DFT results

K2Zn3RhF12 in C2/m | r2SCAN meta-GGA | electrons per atom (filled shells, K 3p) 6.0 | band centre from the Fermi level (filled shells, K 3p) -11.98 eV | electrons per atom (filled shells, Zn 3d) 9.9 | band centre from the Fermi level (filled shells, Zn 3d) -3.63 eV | electrons per atom (filled shells, Rh 4d) 6.7 | band centre from the Fermi level (filled shells, Rh 4d) -3.54 eV
Nb3VC2As2 in P3m1 | r2SCAN meta-GGA | electrons per atom (filled shells, As 4s) 1.5 | band centre from the Fermi level (filled shells, As 4s) -11.94 eV | electrons per atom (filled shells, As 4p) 3.6 | band centre from the Fermi level (filled shells, As 4p) -4.06 eV